When Ti₆C₂N(100) surface [P4₂/mnm] (d_slab = 9.9 Å) is calculated with PBEsol, the vacuum work function is 2.95 eV.
When Fe₆Ge₂P(101̄0) surface [P6̄2m] (d_slab = 21.8 Å) is calculated with r2SCAN+rVV10, the vacuum work function is 4.63 eV.
When Y₂PdGe(110) surface [Amm2] (d_slab = 11.5 Å) is calculated with PBEsol, the vacuum work function is 3.73 eV.
When a sheet of Ti2MnTe6 [C2/m] (2 layers) is calculated with LDA, the vacuum work function is 5.14 eV.
We ran r2SCAN on D022 VPd₃(100) surface [I4/mmm] (d_slab = 5.7 Å) (remark: not the ground state; doubtful) and found that its vacuum work function is 4.56 eV.
We ran r2SCAN on La₂NiS(001) surface [Cmcm] (d_slab = 6.2 Å) and found that its vacuum work function is 2.76 eV.
When a slab model of the (101̄0) surface of Hf₆ZnSn₂ (roughly 13 angstroms thick, using the ordered phase's crystallographic axes, outermost tin atoms replaced by antimony) is calculated with r2SCAN, the vacuum work function is 3.94 eV.
When W2C (phase not stated) is measured, the work function is 4.58 eV (Richardson value, A = 190 A/cm2K2, thermionic emission). We ran HSE06 on W₂C(112̄0) surface [P3̄1m] (d_slab = 10.4 Å) and found that its vacuum work function is 3.72 eV.